* Cu3Au (111) on a SiO2 (0001) (quartz structure) substrate: r2SCAN+rVV10 equilibrium interface separation d_eq 3.11 angstrom
* Ru (0001) on a K-terminated KMgF3 (001) (cubic perovskite structure) substrate: r2SCAN+rVV10 equilibrium interface separation d_eq 3.05 angstrom
* Ag (111) on a K-terminated KMgF3 (001) (cubic perovskite structure) substrate: r2SCAN+rVV10 equilibrium interface separation d_eq 3.08 angstrom
* Pt (111) on a SiO2 (111) (α-cristobalite structure) substrate: r2SCAN+rVV10 equilibrium interface separation d_eq 2.91 angstrom
* bilayer with MoO3 on top of MoSe2: r2SCAN+rVV10 (remark: unreliable, as it has next to no gap) interface spacing 2.958 angstrom, interface dipole Δ 1.029 eV
* Bi (01-12)/PtS2 monolayer contact: r2SCAN+rVV10 interfacial separation d_int 3.133 angstrom, vacuum level with the sheet relative to that without it 0.833 eV
* Hf (0001) on a SiO2 (0001) (quartz structure) substrate: r2SCAN+rVV10 equilibrium interface separation d_eq 3.63 angstrom
* Pd (100)/GeSe monolayer contact: r2SCAN+rVV10 (remark: the sheet didn't stay whole) interfacial separation d_int 1.652 angstrom
* Ga(010) on SiO2(0001) (quartz structure): r2SCAN+rVV10 equilibrium interface separation d_eq 3.31 angstrom
* TiN (001) on a PbO (001) (litharge structure) substrate: r2SCAN+rVV10 equilibrium interface separation d_eq 3.19 angstrom
* bilayer with MoO3 on top of MgAl2S4: r2SCAN+rVV10 (remark: unreliable, as it has next to no gap) interface spacing 2.919 angstrom
* Sb (0001) on a BaF2 (111) (fluorite structure) substrate: r2SCAN+rVV10 equilibrium interface separation d_eq 2.91 angstrom
* La (111) on a Zr-terminated ZrB2 (0001) (aluminium diboride structure) substrate: r2SCAN+rVV10 equilibrium interface separation d_eq 3.05 angstrom
* Bi (01-12)/InSe monolayer contact: r2SCAN+rVV10 interfacial separation d_int 3.39 angstrom
* Pb (111) on a PbF2 (110) (fluorite structure) substrate: r2SCAN+rVV10 equilibrium interface separation d_eq 3.06 angstrom
* In(101) on AlPO4(10−12) (berlinite structure): r2SCAN+rVV10 equilibrium interface separation d_eq 2.55 angstrom
* In(101) on B2O3(01−11) (trigonal boria structure): r2SCAN+rVV10 equilibrium interface separation d_eq 2.92 angstrom
* Sn(100) on ZnAl2O4(001) (spinel structure): r2SCAN+rVV10 equilibrium interface separation d_eq 3.01 angstrom
* In (101) on a LiF (001) (rock salt structure) substrate: r2SCAN+rVV10 equilibrium interface separation d_eq 3.22 angstrom
* TiAl (101) on a KBr (001) (rock salt structure) substrate: r2SCAN+rVV10 equilibrium interface separation d_eq 3.05 angstrom
* monolayer WSSe (Se side down) on Sb(01-12): r2SCAN+rVV10 interfacial separation d_int 3.505 angstrom
* Pb(111) on NaF(001) (rock salt structure): r2SCAN+rVV10 equilibrium interface separation d_eq 3.19 angstrom
* Cd(0001) on SiO2(0001) (quartz structure): r2SCAN+rVV10 equilibrium interface separation d_eq 3.34 angstrom
* W (111)/GeSe monolayer contact: r2SCAN+rVV10 (remark: the sheet didn't stay whole) interfacial separation d_int 1.116 angstrom, vacuum level with the sheet relative to that without it 0.355 eV
* Ga (010) on a Sr-terminated SrVO3 (001) (cubic perovskite structure) substrate: r2SCAN+rVV10 equilibrium interface separation d_eq 3.13 angstrom
* Rh (111) on a BaO-terminated BaTiO3 (001) (cubic perovskite structure) substrate: r2SCAN+rVV10 equilibrium interface separation d_eq 2.97 angstrom
* Zn (0001) on an Al2O3 (100) (β-gallia structure) substrate: r2SCAN+rVV10 equilibrium interface separation d_eq 3.05 angstrom
* Sn (100) on a LiCl (110) (rock salt structure) substrate: r2SCAN+rVV10 equilibrium interface separation d_eq 3.16 angstrom
* Bi (01-12)/PtSe2 monolayer contact: r2SCAN+rVV10 interfacial separation d_int 3.113 angstrom
* Ru (11-20)/GeSe monolayer contact: r2SCAN+rVV10 (remark: the sheet didn't stay whole) interfacial separation d_int 1.19 angstrom, vacuum level with the sheet relative to that without it -0.127 eV
* Bi (01-12)/PdSe2 monolayer contact: r2SCAN+rVV10 interfacial separation d_int 3.041 angstrom
* Au(111) on KCl(001) (rock salt structure): r2SCAN+rVV10 equilibrium interface separation d_eq 3.10 angstrom